Computed values

With rev-vdW-DF2//r²SCAN+rVV10, we obtain for the reaction SiH4(g) → SiH3* + H* (dissociative adsorption) at two neighbouring rebonded atoms at a step's foot (bare Si and bare Si) on clean Si(001)-(2×1) with rebonded SB steps (cell cross-section 4.73 nm² parallel to the surface) (remark: r2SCAN+rVV10 missed its lab check on barriers; the steps were kept buckled, though a level form with spins is lower in some methods) a barrier height referenced to the adsorbed state of 0.18 eV and an ETS relative to separated reactants of -0.23 eV.

Calculations on the reaction Si-O + HF → Si-F + H-O of one molecule with one Si-O bond in amorphous Zn₂SiO₄ network (bond with the minimum transition-state energy among those sampled) with rev-vdW-DF2 on r²SCAN+rVV10 geometries (remark: barely checked against measurements; a learned potential made the glass; probably about 0.2 eV too low, to judge by coupled cluster on molecules; the search is unsure in glasses with a metal; the molecule may have easier ways to react; a higher saddle may lie on the way; the molecule is no longer intact at the start) yield an activation energy Ea from the lowest-energy pre-reaction state at the bond of 0.44 eV.